{"compound": "cubic La4Pd12Zn", "space_group": "Im-3m, #229", "method": "r2SCAN", "number of 5d electrons per lanthanum atom in filled states": 2.1, "barycentre of the filled part of the La 5d band referenced to the Fermi energy [eV]": -3.16, "number of 4f electrons per lanthanum atom in filled states": 0.2, "barycentre of the filled part of the La 4f band referenced to the Fermi energy [eV]": -2.73, "number of 4d electrons per palladium atom in filled states": 9.3, "barycentre of the filled part of the Pd 4d band referenced to the Fermi energy [eV]": -3.08}
{"compound": "tetragonal HgF", "space_group": "I4/mmm, #139", "lab value": "formation enthalpy = -497 kJ/mol for Hg2F2, or -1.29 eV/atom (298 K)", "method": "r2SCAN+rVV10", "formation energy from the elements [eV/atom]": -1.38}
{"compound": "orthorhombic Ta6Mn5Co", "space_group": "Immm, #71", "method": "r2SCAN", "elastic modulus c11 [GPa]": 402, "elastic modulus c12 [GPa]": 144, "elastic modulus c13 [GPa]": 197, "elastic modulus c22 [GPa]": 458, "elastic modulus c23 [GPa]": 142, "elastic modulus c33 [GPa]": 402}
{"compound": "monoclinic PSe", "space_group": "C2/m, #12", "method": "r2SCAN+rVV10", "conduction-band density-of-states effective mass [m₀]": 0.68, "effective density of states in the conduction band at 300 K [cm^-3]": 1.4e+19, "energy separation between the two lowest conduction bands [eV]": 0.45, "hole effective mass mh* [m₀]": 0.81, "DOS effective mass m*_DOS (holes) [m₀]": 1.4, "300 K effective density of valence-band states NV [cm^-3]": 4.2e+19}
{"compound": "trigonal SrCaPt2Zn2", "space_group": "P-3m1, #164", "method": "r2SCAN", "absolute value of the nuclear quadrupole coupling constant of calcium [MHz]": 0.925, "frequency of the uppermost Ca NQR line [MHz]": 0.198, "electric field gradient Vzz at Zn [×10²¹ V/m²]": 9.09, "asymmetry parameter of the electric field gradient at Zn": 0.00, "absolute value of the nuclear quadrupole coupling constant of zinc [MHz]": 26.8, "frequency of the uppermost Zn NQR line [MHz]": 8.05}
{"compound": "rhombohedral Rb8Br5Cl3", "space_group": "R-3m, #166", "method": "r2SCAN+rVV10", "electron effective mass [m₀]": 0.40}
{"compound": "orthorhombic V2RuB2", "space_group": "Cmmm, #65", "method": "r2SCAN", "elastic modulus c44 [GPa]": 226, "elastic modulus c55 [GPa]": 245, "elastic modulus c66 [GPa]": 218}
{"compound": "tetragonal TiNbPt6", "space_group": "P4/mmm, #123", "method": "r2SCAN", "absolute value of the nuclear quadrupole coupling constant of niobium [MHz]": 7.19, "frequency of the uppermost Nb NQR line [MHz]": 1.20}